Simulation summary

crystal & case & theory & remark & result \\
\hline
OH-terminated anatase TiO$_2$(001) with 4.7 terminal OH groups per nm² & reaction O-H* + ZrCl4 → O-ZrCl3* + HCl (first ligand exchange), 1.28 nm² supercell & r2SCAN+rVV10 & - & Bader partial charge of the reacting hydrogen atom at the transition state 0.57 e; Bader partial charge of the reacting zirconium atom at the transition state 2.48 e; Bader partial charge of the reacting chlorine atom at the transition state -0.64 e \\
OH-terminated 4H-SiC(0001) with one OH per surface Si & reaction O-H* + ZnEt2 → O-ZnEt* + C2H6 (first ligand exchange), cell area 0.98 nm² & r2SCAN+rVV10 & on the hexagonally stacked one of this polytype's two terraces; charges from the smooth valence density & AIM charge of the reacting H atom in the transition structure 0.46 e; AIM charge of the reacting Zn atom in the transition structure 1.00 e; AIM charge of the reacting C atom in the transition structure -0.30 e \\